Calculated properties

Compound & Space group & Case & Theory & Remark & Result \\
\hline
ZnMgO$_2$ & P$\bar{4}$m2 & under biaxial strain of +2% in the (001) plane, other dimensions fixed & vdW-DF-C09 & - & strain energy per atom 7.787 meV/atom; avg. in-plane stress (+ = tension) 5.064 GPa \\
CdMg$_3$O$_4$ & Pmmm & +1.5% axial strain along [100] at fixed cross-section & r2SCAN+D3(BJ) & - & strain energy per atom 2.170 meV/atom; σ (uniaxial, tension positive) 4.441 GPa \\
PbKCsF$_6$ & P3m1 & (0001)-plane biaxial strain: -2% & SevenNet-0 (machine-learned potential) & - & strain energy per atom 1.845 meV/atom; avg. in-plane stress (+ = tension) -0.693 GPa \\
ZrP2O6F2 & P-3m1 & +3% biaxial strain in the (0001) plane & LDA & - & strain energy per atom 13.48 meV/atom; avg. in-plane stress (+ = tension) 5.765 GPa \\
rhombohedral MoS$_2$ & - & under uniaxial strain of +1% in the [1$\bar{1}$00] direction & GFN1-xTB (tight binding) & doubtful: it relaxed to a cell whose proportions differ from the given one's by over 8% & strain energy per atom 0.734 meV/atom; σ (uniaxial, tension positive) 1.316 GPa \\
K$_{3}$ZnF$_{6}$ & P$\bar{1}$ & +1.5% isotropic strain within the (001) plane & HSE06 & - & strain energy per atom 0.932 meV/atom; avg. in-plane stress (+ = tension) 0.616 GPa \\
HfScYMgO$_6$ & R3 & (0001)-plane biaxial strain: -3.6% & LDA & - & strain energy per atom 35.17 meV/atom; avg. in-plane stress (+ = tension) -13.64 GPa \\
Tl$_2$MgSiSe$_4$ & I$\bar{4}$2m & under biaxial strain of +2% in the (001) plane, other dimensions fixed & r2SCAN & - & strain energy per atom 4.078 meV/atom; avg. in-plane stress (+ = tension) 1.143 GPa \\